Calculated properties

We ran DFT-r2SCAN on MgCd₂HgSe₄ (space group I4̄2m) (+1.2% equibiaxial strain in (001)) and found that its E_strain is 1.045 meV/atom and its mean in-plane normal stress in the tension-positive convention is 0.487 GPa.